copper cadmium gallium telluride CuCd<sub>2</sub>GaTe<sub>4</sub> (I-4) by HSE06 hybrid DFT -> lowest ω<sub>opt</sub>(Γ) (< 0 if imaginary) 44.00 cm⁻¹